hybrid DFT (HSE06) run on CsTiO6I(11-20) surface in #149, film thickness 7.8 Å finished: theoretical minimum direct band gap = 3.846 eV